Simulation summary

formula	system	method	remark	longitudinal surface stress along the 5.19 Å edge of the surface cell (negative if compressive) [N/m]	in-plane surface stress normal to the 5.19 Å lattice vector (positive = tensile) [N/m]	shear surface stress along the 5.19 Å cell edge (absolute value) [N/m]
substrate-free Hf0.5Zr0.5O2 film with a thickness of 6 cation layers, cut parallel to the (100) plane of the polar Pca21 crystal	+3% in-plane biaxial strain, no adsorbates, polar axis along [001], Hf and Zr on alternating planes	r²SCAN+rVV10	not checked against measurements; it may have no barrier to the lower form; only metastable	-3.63	-2.54	1.22